Simulation summary

Q: What does RPBE-D3//r2SCAN+rVV10 give for CO₂ adsorbed on chlorinated m-HfO₂(-111) (2.3 nm⁻² terminal Cl, 6.9 nm⁻² bridging Cl) (coverage 0.76 per nm², intact) (remark: not checked against measurements)?
A: The adsorption energy (negative if bound) is -0.20 eV.

Q: What does RPBE-D3//r2SCAN+rVV10 give for GaMe3 adsorbed on Si(110), with one H on each top Si atom (coverage 0.80 per nm², intact) (remark: not checked against measurements)?
A: The adsorption energy (negative if bound) is -0.38 eV.

Q: What does rev-vdW-DF2//r2SCAN+rVV10 give for MeOH adsorbed on Si0.5Ge0.5(100)-(2×1), with one H on each dimer atom (coverage 0.82 per nm², intact) (remark: not checked against measurements; one random arrangement of the alloy)?
A: The adsorption energy (negative if bound) is -0.27 eV.

Q: What does r2SCAN+rVV10 give for SiHMe3 adsorbed on amorphous Si3N4 with 4.3 NH2 and 4.3 NH per nm² (coverage 0.86 per nm², intact) (remark: not checked against measurements; one small patch, and a learned potential made the glass; the surface is metastable, as it has a lower form; at best metastable, as a reacted form is lower in r2SCAN+rVV10)?
A: The adsorption energy (negative if bound) is -0.46 eV.

Task: estimate the r2SCAN+rVV10 result for TaI₅ adsorbed on the hydroxylated α-Al₂O₃ (0001) surface (15.3 bridging OH nm⁻²) (coverage 0.73 per nm², intact) (remark: not checked against measurements; a bond of the surface opens).
Answer: adsorption energy (negative if bound) -1.53 eV

Task: estimate the r2SCAN+rVV10//rev-vdW-DF2 result for H₂ adsorbed on the Si-terminated TiSi(210) surface (b < c < a) (remark: the same calculation in rev-vdW-DF2 missed its lab check).
Answer: adsorption energy (negative if bound) -0.42 eV

Q: What does rev-vdW-DF2//r2SCAN+rVV10 give for BuPO3H2 adsorbed on bare monoclinic WO3(001) (coverage 0.92 per nm², intact) (remark: not checked against measurements)?
A: The adsorption energy (negative if bound) is -2.12 eV.

Task: estimate the vdW-DF2 result for 1,2,4-triazole adsorbed on bare TiN(100) (coverage 0.86 per nm², intact) (remark: the same calculation in r2SCAN+rVV10 missed its lab check).
Answer: adsorption energy (negative if bound) -0.94 eV

Task: estimate the optB88-vdW//rev-vdW-DF2 result for Al(N(CH₃)₂)2F/Al₃Ti(110) (Al-terminated) (remark: the same calculation in rev-vdW-DF2 missed its lab check).
Answer: adsorption energy (negative if bound) -2.85 eV and formation energy (against Al(s), CH4(g), NH3(g), HF(g) and H2(g)) -1.23 eV

Task: estimate the optB88-vdW//rev-vdW-DF2 result for Al(N(CH₃)₂)2F/Al₃Ta(110) (Al-terminated) (remark: the same calculation in rev-vdW-DF2 missed its lab check).
Answer: adsorption energy (negative if bound) -3.11 eV and formation energy (against Al(s), CH4(g), NH3(g), HF(g) and H2(g)) -1.49 eV

Q: What does rev-vdW-DF2 give for SiI₃CH₂CHCH₂ on the Si-terminated (111) surface of CoSi₂ (remark: this method missed its lab check)?
A: The adsorption energy (negative if bound) is -0.94 eV and the formation energy (against CH4(g), SiH4(g), HI(g) and H2(g)) is -0.14 eV.

Q: What does optB88-vdW//rev-vdW-DF2 give for SiCl₂F₂ adsorbed on Ni-terminated δ-Ni₂Si(100) (axes b < a < c) (remark: the same calculation in rev-vdW-DF2 missed its lab check)?
A: The adsorption energy (negative if bound) is -0.78 eV and the formation energy (against HF(g), SiH4(g), HCl(g) and H2(g)) is -5.07 eV.

Q: What does rev-vdW-DF2 give for atomic F adsorbed on bare Ag(111) (coverage 0.87 per nm²) (remark: the same calculation in r2SCAN+rVV10 missed its lab check)?
A: The adsorption energy (negative if bound) is -3.78 eV and the adsorption energy (against half a free F2 molecule) is -2.60 eV.

Q: What does rev-vdW-DF2//r2SCAN+rVV10 give for Hf(NMe2)4 adsorbed on hydroxylated wurtzite ZnO(0001), with 5.6 bridging OH per nm² (coverage 0.92 per nm², intact) (remark: not checked against measurements; the slab has an unscreened polarization field; a bond of the surface opens)?
A: The adsorption energy (negative if bound) is -2.68 eV.

Task: estimate the RPBE-D3//r2SCAN+rVV10 result for SiH3(NMe2) adsorbed on bare hexagonal La2O3(0001) (coverage 0.83 per nm², intact) (remark: not checked against measurements).
Answer: adsorption energy (negative if bound) -0.84 eV

Q: What does rev-vdW-DF2 give for atomic F adsorbed on bare Cu(100) (coverage 0.99 per nm²) (remark: the same calculation in r2SCAN+rVV10 missed its lab check)?
A: The adsorption energy (negative if bound) is -4.21 eV and the adsorption energy (against half a free F2 molecule) is -3.03 eV.

Task: estimate the rev-vdW-DF2//r2SCAN+rVV10 result for hexafluorobutadiene adsorbed on hydroxylated rutile SnO2(110), with 4.7 terminal OH and 4.7 bridging OH per nm² (coverage 0.78 per nm², intact) (remark: not checked against measurements; electrons probably enter the slab's conduction band, so it's sensitive to the cell and method; a lower structure may have been missed; depends on the slab's thickness; a bond of the surface opens).
Answer: adsorption energy (negative if bound) -1.11 eV

Q: What does rev-vdW-DF2 give for HI adsorbed on the clean Co(0001) surface (coverage 1.19 per nm², intact) (remark: the same calculation in r2SCAN+rVV10 missed its lab check; at best metastable, as a reacted form is lower in r2SCAN+rVV10)?
A: The adsorption energy (negative if bound) is -0.59 eV.

Q: What does RPBE//rev-vdW-DF2 give for atomic Cl adsorbed on Al/Ni-terminated NiAl(110) (remark: the same calculation in rev-vdW-DF2 missed its lab check)?
A: The adsorption energy (negative if bound) is -2.77 eV and the formation energy (against HCl(g) and H2(g)) is -0.57 eV.

Task: estimate the optB88-vdW//rev-vdW-DF2 result for adsorbed RuO₃ on Ru(0001) (remark: the same calculation in rev-vdW-DF2 missed its lab check).
Answer: adsorption energy (negative if bound) -4.88 eV and formation energy (against Ru(s), H2O(g) and H2(g)) 0.88 eV

Task: estimate the optB88-vdW//rev-vdW-DF2 result for MoO2(acac)2 adsorbed on Mo(111) (acac: acetylacetonate) (remark: the same calculation in rev-vdW-DF2 missed its lab check; some starts fell apart, so it may be short-lived).
Answer: adsorption energy (negative if bound) -6.75 eV and formation energy (against Mo(s), CH4(g), H2O(g) and H2(g)) 2.88 eV

Q: What does HSE06-D3//r2SCAN+rVV10 give for AlMe2(OiPr) adsorbed on bare InP(110) (coverage 0.68 per nm², intact) (remark: the same calculation in r2SCAN+rVV10 missed its lab check; counts from the monomer, though the vapour can be largely dimers)?
A: The adsorption energy (negative if bound) is -2.11 eV.

Q: What does HSE06-D3//r2SCAN+rVV10 give for AlMe3 adsorbed on zinc-blende ZnS(110), with one H2S for each top Zn, a third of them split into SH and H (coverage 0.82 per nm², intact) (remark: not checked against measurements; counts from the monomer, though the vapour can be largely dimers)?
A: The adsorption energy (negative if bound) is -1.06 eV.

Q: What does rev-vdW-DF2 give for WOF₄* on Si-terminated t-WSi₂(112) (remark: this method missed its lab check)?
A: The adsorption energy (negative if bound) is -0.56 eV and the formation energy (against W(s), HF(g), H2O(g) and H2(g)) is -2.64 eV.